Simulation summary

We ran r²SCAN on Ga4PtSr2Ge3 [#115] and found that its electronic density of states at the Fermi level N(E_F) is 0.26 per eV per atom.
We ran r2SCAN+rVV10 shifted to the HSE06 gap on RaTe2 [#140] and found that its ordinary-ray index of refraction at a wavelength of 589 nm is 3.33 and its index of refraction along c at a wavelength of 589 nm is 2.59.
We ran r²SCAN on HgSrAs2O7 [#2] and found that its m_h* (4° from a) is 1.0 m₀, its hole effective mass at 16° from [011] is 26 m₀ and its hole effective mass at 15° from [01−1] is 40 m₀.
We ran r²SCAN on NbRhO4 [#13] and found that its shear modulus μ is 74.6 GPa, its Young's modulus is 202 GPa, its Poisson ratio (ν) is 0.35, its ρ is 6.53 g/cc, its bulk modulus (K) is 219 GPa and its universal anisotropic index is 1.4.